Simulation summary

Crystal  Functional  Remark  Standard deviation over sites beside voids of the energy as two hydroxyls less that as the whole molecule [eV]
one added water molecule (whole or as two hydroxyls) in amorphous In-Ga oxide (In:Ga = 1:2)  DFT-r2SCAN  a learned potential made the glass; not checked against measurements, and a related check on crystals missed  0.52
one added water molecule (whole or as two hydroxyls) in amorphous In-Ga-Zn oxide (In:Ga:Zn = 2:1:2)  DFT-r2SCAN  a learned potential made the glass; not checked against measurements, and a related check on crystals missed  0.20
water molecule taken up intact or as two OH groups by a loosely packed amorphous InGaZnO4 network of density 4.75 g/cm³  DFT-r2SCAN  a learned potential made the glass; not checked against measurements, and a related check on crystals missed  0.22
one excess H2O in molecular or dissociated (2 OH) form in a-InGaZnO (In/Ga/Zn = 3/2/1)  HSE06 (relaxed in HSE06)  a learned potential made the glass; not checked against measurements, and a related check on crystals missed  0.38
one excess H2O in molecular or dissociated (2 OH) form in a-InGaZnO (In/Ga/Zn = 10/1/1)  DD-PBE0  a learned potential made the glass; not checked against measurements, and a related check on crystals missed  0.37
one added water molecule (whole or as two hydroxyls) in amorphous In-Ga-Zn oxide (In:Ga:Zn = 3:1:2)  DFT-HSE06  a learned potential made the glass; not checked against measurements, and a related check on crystals missed  0.46